Simulation summary

- clean (0001) surface of ruthenium, C atom (bonded to H and 2 C, and to Ru of the surface; one of 4 alike) of intact adsorbed MgCp2, adsorbate coverage of 0.99 per nm²: RPBE ΔSCF on r2SCAN+rVV10 geometries (remark: its lab check passed, but had no case like this; partly dissociated, with a bond stretched by over 18%) C 1s binding energy (referenced to the Fermi level, calibrated to one measured line) 284.05 eV
- (101) surface of α-cristobalite SiO2 with a single-silanol density of 4.9 nm⁻², C atom (in a molecule with no bond to the surface; bonded to 3 H and C) of intact adsorbed BuNH2, adsorbate coverage of 0.61 per nm²: PBEsol ΔSCF on r2SCAN+rVV10 geometries (remark: its lab check passed, but had no case like this) C 1s binding energy (referenced to the vacuum level of the adsorbate-free surface, calibrated to one measured line) 290.24 eV
- hydroxylated monoclinic HfO2(-111), with 2.3 terminal OH and 2.3 bridging OH per nm², C atom (bonded to 2 H and 2 C; one of 2 alike) of intact adsorbed BuNH2, coverage 0.76 per nm²: r2SCAN ΔSCF on r2SCAN+rVV10 geometries (remark: its lab check passed, but had no case like this) C 1s binding energy (referenced to the vacuum level of the adsorbate-free surface, calibrated to one measured line) 290.21 eV
- 0.5 ML O(3-fold hollow)/Mo(110)-(2×1), C atom (bonded to 2 H and 2 C; C-C 1.52 to 1.53 Å) of intact adsorbed HexSH, adsorbate coverage of 0.89 per nm²: RPBE ΔSCF on r2SCAN+rVV10 geometries (remark: its lab check passed, but had no case like this; at best metastable, as a reacted form is lower; the hole is probably overscreened in this small cell) C 1s binding energy (referenced to the Fermi level, calibrated to one measured line) 285.53 eV
- amorphous Al2O3 with 7.2 OH groups/nm², C atom (in CH3Cl2Si; bonded to 3 H and Si) of reacted SiMeCl3 (split into CH3Cl2Si (on O) and Cl (with no bond to the surface)), adsorbate coverage of 0.90 per nm²: PBEsol ΔSCF on r2SCAN+rVV10 geometries (remark: its lab check passed, but had no case like this; one small patch, and a learned potential made the glass; the surface is metastable, as it has a lower form; other products may be lower) C 1s binding energy (referenced to the vacuum level of the adsorbate-free surface, calibrated to one measured line) 289.57 eV
- bare amorphous InGaZnO4, C atom (in C5H5; bonded to H and 2 C; one of 4 alike) of reacted MgCp2 (split into C5H5Mg (on O and Zn) and C5H5 (on In)), coverage 0.86 per nm²: r2SCAN ΔSCF on r2SCAN+rVV10 geometries (remark: its lab check passed, but had no case like this; one small patch, and a learned potential made the glass; other products may be lower) C 1s binding energy (referenced to the vacuum level of the adsorbate-free surface, calibrated to one measured line) 289.36 eV
- clean Si(100)-p(2×2) with buckled dimers, C atom (in C2H5; bonded to 2 H and C, and to Si of the surface) of reacted AlEt3 (split into C4H10Al (on Si) and C2H5 (on Si)), adsorbate coverage of 0.85 per nm²: PBEsol ΔSCF on r2SCAN+rVV10 geometries (remark: its lab check passed, but had no case like this; other products may be lower) C 1s binding energy (referenced to the vacuum level of the adsorbate-free surface, calibrated to one measured line) 288.99 eV
- p(2×2)-O/Ir(111) (0.25 ML, fcc hollow), C atom (bonded to O and 2 C) of intact adsorbed acetone, adsorbate coverage of 0.98 per nm²: RPBE ΔSCF on r2SCAN+rVV10 geometries C 1s binding energy (referenced to the Fermi level, calibrated to one measured line) 285.83 eV